Simulation summary

MoCu₂Al (P4mm, tetragonal) was studied in r2SCAN, where its ab-plane ρ × λ equals 10.38 10⁻¹⁶ Ω m² and its ρ × λ parallel to the c axis equals 15.96 10⁻¹⁶ Ω m².
Within r2SCAN, Zn3Al (I4/mmm) is found to have an ab-plane ρ × λ of 5.797 10⁻¹⁶ Ω m² and a ρ × λ parallel to the c axis of 6.431 10⁻¹⁶ Ω m².
ZrPtPd₂ (P4/mmm, tetragonal) was studied in r2SCAN, where its ab-plane ρ × λ equals 40.49 10⁻¹⁶ Ω m² and its ρ × λ parallel to the c axis equals 51.10 10⁻¹⁶ Ω m².
Within r2SCAN, Mg2AuNi (P4/mmm) is found to have an ab-plane ρ × λ of 8.364 10⁻¹⁶ Ω m² and a ρ × λ parallel to the c axis of 8.793 10⁻¹⁶ Ω m².
Within PBEsol, NiAs-type TiAs (4 GPa) is found to have an ab-plane ρ × λ of 16.60 10⁻¹⁶ Ω m² and a ρ × λ parallel to the c axis of 8.912 10⁻¹⁶ Ω m².
Zr₂GaC (R-3m, rhombohedral) was studied in r2SCAN, where its ab-plane ρ × λ equals 13.57 10⁻¹⁶ Ω m², its ρ × λ parallel to the c axis equals 39.01 10⁻¹⁶ Ω m² and its total energy with respect to the R3m structure equals -22.67 meV atom⁻¹.
Within PBEsol, InAlSn₂ (P4/mmm, tetragonal) is found to have an ab-plane ρ × λ of 6.482 10⁻¹⁶ Ω m² and a ρ × λ parallel to the c axis of 9.452 10⁻¹⁶ Ω m².
LaScS2 (P4/mmm) was studied in r2SCAN, where its ab-plane ρ × λ equals 10.79 10⁻¹⁶ Ω m² and its ρ × λ parallel to the c axis equals 10.17 10⁻¹⁶ Ω m².
Within PBEsol, MgB (R-3m, rhombohedral) is found to have an ab-plane ρ × λ of 11.18 10⁻¹⁶ Ω m² and a ρ × λ parallel to the c axis of 19.82 10⁻¹⁶ Ω m².
Within PBEsol, WPt2In (P4/mmm) is found to have an ab-plane ρ × λ of 10.92 10⁻¹⁶ Ω m², a ρ × λ parallel to the c axis of 10.70 10⁻¹⁶ Ω m², a ν_H of 0.389, a longitudinal sound velocity v_l (polycrystalline) of 3.939 km/s, a transverse elastic wave velocity in the polycrystal of 1.679 km/s and a Debye characteristic temperature from elastic data of 223.1 K.
PtAg (P-3m1, trigonal) was studied in PBEsol, where its ab-plane ρ × λ equals 7.021 10⁻¹⁶ Ω m² and its ρ × λ parallel to the c axis equals 15.13 10⁻¹⁶ Ω m².
LaTa₂Ru₃ (P4/mmm, tetragonal) was studied in PBEsol, where its ab-plane ρ × λ equals 11.65 10⁻¹⁶ Ω m², its ρ × λ parallel to the c axis equals 12.62 10⁻¹⁶ Ω m², its ν_H equals 0.319, its longitudinal sound velocity v_l (polycrystalline) equals 4.635 km/s, its transverse elastic wave velocity in the polycrystal equals 2.388 km/s and its Debye characteristic temperature from elastic data equals 306.7 K.
Within r2SCAN, TiCd2Sn (P4/mmm) (on the lattice of TiAu2Sn) is found to have an ab-plane ρ × λ of 16.84 10⁻¹⁶ Ω m² and a ρ × λ parallel to the c axis of 18.44 10⁻¹⁶ Ω m².
Within r2SCAN, TaNbWMo (P4mm, tetragonal) is found to have an ab-plane ρ × λ of 7.062 10⁻¹⁶ Ω m² and a ρ × λ parallel to the c axis of 7.517 10⁻¹⁶ Ω m².
Pt (+1% strain applied along the [001] axis) was studied in SCAN, where its ab-plane ρ × λ equals 3.428 10⁻¹⁶ Ω m², its ρ × λ parallel to the c axis equals 3.539 10⁻¹⁶ Ω m², its total energy per atom referenced to zero strain equals 0.644 meV atom⁻¹ and its longitudinal stress in uniaxial tension (+) or compression (−) equals 1.231 GPa.
LaYRu2Si2 (P4mm) was studied in PBEsol, where its ab-plane ρ × λ equals 20.95 10⁻¹⁶ Ω m², its ρ × λ parallel to the c axis equals 14.10 10⁻¹⁶ Ω m², its ν_H equals 0.267, its longitudinal sound velocity v_l (polycrystalline) equals 4.848 km/s, its transverse elastic wave velocity in the polycrystal equals 2.732 km/s and its Debye characteristic temperature from elastic data equals 334.4 K.